a-SiO2 (4.1 OH/nm²), reaction O-H* + Ru(PhEt)(Et-chd) → O-Ru(PhEt)(Et-chd·H)* (Ru(PhEt)(Et-chd) = (1-ethyl-1,4-cyclohexadiene)(ethylbenzene)ruthenium) at a full inhibitor layer of (dimethylamino)trimethylsilane (bound by SiMe3(NMe2) + H* → SiC3H9* + C2H7N; 2.8 per nm²), 1.45 nm² cell / HSE06-D3(BJ)//r2SCAN+rVV10 (remark: not checked against measurements; a higher saddle may lie on the way; a spectator ligand has slipped on or left its metal; an unconfirmed saddle; one patch of a glass that a learned potential made; the slab has a lower form) / ΔE‡ relative to the separated reactants 3.12 eV / TS energy on the inhibited surface relative to that on the uninhibited surface, each at its best site 3.93 eV
NH2/NH-terminated amorphous Si3N4 (4.3 NH2/nm², 4.3 NH/nm²), reaction Mo(CO)6 → MoC6O6(NH2)* (in which the surface's Si-N bond parts, with what it took from the surface in brackets) at a full inhibitor layer of benzenethiol (bound by PhSH + NH2* → C6H5S* + NH3; 3.4 per nm²), less one molecule per cell,, 1.16 nm² cell / HSE06-D3(BJ)//r2SCAN+rVV10 (remark: not checked against measurements; its edge-sharing tetrahedra may be unusually reactive; one patch of a glass that a learned potential made; the slab has a lower form) / ΔE‡ relative to the separated reactants 1.05 eV / activation energy E_a referenced to the adsorbed state 1.61 eV / TS energy on the inhibited surface relative to that on the uninhibited surface, each at its best site 0.17 eV / E(adsorbed products) − E(separated reactants) -0.39 eV